bare TiN(100) versus amorphous SiO$_{2}$ with 4.1 OH per nm², initial uptake of bis(ethylbenzene)molybdenum after the inhibitor acetic acid (100 Pa; a layer with a one-molecule gap in each cell wherever it stays), precursor at 10 Pa / transition-state theory on r²SCAN+rVV10 (no better than guessing on published processes) (remark: this method missed its lab check on sticking probabilities; first steps on ideal surfaces, not a film's selectivity; one patch of a glass that a learned potential made; the slab has a lower form; this approach missed its lab check on selectivity; uptake on SiO2 is rough; uptake on TiN(100) is rough) / log10 of the uptake rate ratio, TiN(100) versus SiO$_{2}$, 150 °C -5.7 / log10 of the uptake rate ratio, TiN(100) versus SiO$_{2}$, 250 °C -5.2